Computed values

Formula & Space group & Case & Method & net Bader charge of the In atom in the transition state [e] & m_In at the TS [μ_B] & Saddle-point relaxation volume [Å³] & Shortest In-C interatomic distance at the saddle point [Å] & Shortest In-Mo interatomic distance at the saddle point [Å] \\
\hline
Mo2C & Pbcn & In migration by the vacancy mechanism, on Mo's site, paired with a vacancy of Mo, axes a < c < b & r2SCAN & 0.75 & 0 & 2.8 & 2.26 & 2.85 \\